We ran r2SCAN meta-GGA on diffusion of the pair of substitutional Al and a vacancy on Ti sites along the Σ5 (001) twist grain boundary in rock-salt TiN (remark: not checked against measurements) and found that its E_segr vs the same defect in bulk TiN (<0 = bound) is -1.18 eV.